Formula & Space group & Case & Method & Remark & Substitutional energy [eV] \\
\hline
V4C2Si & #63 & Sb(Si), sublattice concentration 1/6 & DFT-HSE06 & doubtful: it includes the strain energy of another functional's geometry & 2.36 \\